First-principles data

| Formula | Case | Theory | Remark | Activation energy Ea (reference: reactants adsorbed separately) [eV] |
|---|---|---|---|---|
| reaction Ir(MeCp)(cod)* + O* → Ir(cyclo[CCH2CH2CHCHCH2CH2CH])(MeCp)* + OH* on Ir(211) | cod: 1,5-cyclooctadiene | r2SCAN+rVV10//rev-vdW-DF2 | the same calculation in rev-vdW-DF2 missed its lab check | 1.52 |
| the reaction H2* + Cl* → HCl* + H* on Ru(0001) | - | RPBE//rev-vdW-DF2 | probably too high; only an estimate, as no saddle converged; the top lies below the separated reactants or products | 1.10 |
| surface reaction CCHCHCCHCHC* + O* ⟶ CCHCHCCHCC* + OH* on the Rh(211) slab | - | RPBE//rev-vdW-DF2 | - | 1.51 |
| surface reaction MoF* + H* = Mo* + HF* on the (110) facet of Mo | - | r2SCAN+rVV10//rev-vdW-DF2 | the same calculation in rev-vdW-DF2 missed its lab check; the saddle is only one stage's, and another may be higher; DFT didn't follow the whole path | 2.04 |
| reaction Cu(hfac)2* + O* → Cu(CF3C(O)CC(CF3)O)(hfac)* + OH* on Cu(111) | hfac: hexafluoroacetylacetonate | rev-vdW-DF2 | this method missed its lab check | 0.78 |
| reaction SiI* + H* → HI* + Si* on Si-terminated tetragonal MoSi2(112) precovered with 7.3 Si per nm² | supercell area of 1.24 nm² | r2SCAN+rVV10//rev-vdW-DF2 | the same calculation in rev-vdW-DF2 missed its lab check on clean surfaces' barriers; the surface itself rearranges; the layer rearranges into a lower form than its reference; an adsorbed state may be short-lived; the search may have missed a lower arrangement of the layer; only an estimate, as no saddle converged | 2.41 |